With RPBE//rev-vdW-DF2, we obtain for the reaction CH3NH2* → CH3NH* + H* on Ru(10-11) (remark: not checked against measurements) a reaction energy relative to isolated adsorbed species, without coadsorbate interactions of -0.25 eV.

Calculations on AlH2(CH2CHCH2)* → AlH2* + CH2CHCH2* on Al/Ni-terminated NiAl(110) with rev-vdW-DF2 (remark: this method puts whole depositions too far uphill) yield a reaction energy relative to isolated adsorbed species, without coadsorbate interactions of 0.28 eV.

With optB88-vdW//rev-vdW-DF2, we obtain for the surface reaction Ir(C2H4)2_ads → Ir(C2H4)_ads + C2H4_ads over Ir(211) (remark: this method puts whole depositions too far uphill) a reaction energy relative to isolated adsorbed species, without coadsorbate interactions of -0.78 eV.

Calculations on the reaction Al-N + H2O → Al-OH + H-N of one molecule with one Al-N bond in amorphous Al3O3N network (attack at Al bearing 2 O and 2 N, at one 1.87 Å bond selected for a low-energy TS, leaving N attached to 4 Al with its other bonds at 82°, 110° and 156° to this one) with rev-vdW-DF2 on r2SCAN+rVV10 geometries (remark: the same calculation in r2SCAN+rVV10 missed its lab check on reaction energies; a learned potential made the glass; other bonds change too; the search is unsure in glasses with a metal) yield an energy of the product minus that of the free molecule plus the empty glass of -0.14 eV.

With r2SCAN+rVV10//rev-vdW-DF2, we obtain for AlH(CH3)Cl* → AlH(CH3)* + Cl* on the Al-terminated Al3Ti(110) surface (remark: this method puts whole depositions too far uphill) a reaction energy relative to isolated adsorbed species, without coadsorbate interactions of 0.23 eV.

Calculations on the reaction N-SiH(NMe2)2* + NH2 → N-Si(NMe2)2* + NH3 (hydrogen abstraction by a radical; following N-H* + SiH(NMe2)3 → N-SiH(NMe2)2* + HNMe2; the grafted Si is bonded to one NH of the surface) on β-Si3N4(0001) with 6.0 NH2 and 6.0 NH per nm² (1.50 nm² cell) with HSE06-D3(BJ)//r2SCAN+rVV10 with a CCSD(T) cluster correction (remark: not checked against measurements) yield an overall reaction energy ΔE (isolated reactants → isolated products) of -0.59 eV, a ΔE_rxn from separated reactants to products still adsorbed on the surface of -0.86 eV and a ΔE for desorption of the volatile product of 0.26 eV.

With r2SCAN+rVV10, we obtain for the reaction aniline → NHPh* + H* (by N-H scission, opening one of the surface's Si-O bonds) on α-cristobalite SiO2(101) with 4.9 single silanols per nm² (1.63 nm² cell) (remark: not checked against measurements) a reaction energy with the products still adsorbed, referenced to the separated reactants of 0.70 eV.

With rev-vdW-DF2 on r2SCAN+rVV10 geometries, we obtain for the reaction Al-O + HBr → Al-Br + H-O of one molecule with one Al-O bond in amorphous Al2O3 network (breaking one 1.77 Å bond, chosen for its low saddle-point energy, between an attacked Al with 4 O ligands and a leaving O linking 3 Al at 91° and 138° to the bond) (remark: the same calculation in r2SCAN+rVV10 missed its lab check on reaction energies; a learned potential made the glass; other bonds change too; the search is unsure in glasses with a metal; the molecule falls apart with no barrier; the attacked bond doesn't fully break) an energy of the product minus that of the free molecule plus the empty glass of 0.37 eV.

With optB88-vdW//rev-vdW-DF2, we obtain for the reaction cyclo[C(CHCH3)CHCHCHCHCH]* + O* → cyclo[C(CHCH2)CHCHCHCHCH]* + OH* on Mo(110) (remark: not checked against measurements) a reaction energy relative to isolated adsorbed species, without coadsorbate interactions of 0.46 eV.

Calculations on the dissociation of adsorbed Al(CH3CH(CH2)CH3)F into Al(CH3CH(CH2)CH3)* and F* on Al-terminated γ-TiAl(110) with rev-vdW-DF2 (remark: this method puts whole depositions too far uphill) yield a reaction energy relative to isolated adsorbed species, without coadsorbate interactions of 0.31 eV.

With RPBE//rev-vdW-DF2, we obtain for the reaction HCl* + O* → OH* + Cl* on Si-terminated NiSi2(111) (remark: not checked against measurements) a reaction energy relative to isolated adsorbed species, without coadsorbate interactions of -1.99 eV.

With rev-vdW-DF2, we obtain for SiHOH* → SiOH* + H* on the Si-terminated Mo3Si(110) surface (remark: not checked against measurements) a reaction energy relative to isolated adsorbed species, without coadsorbate interactions of 0.28 eV.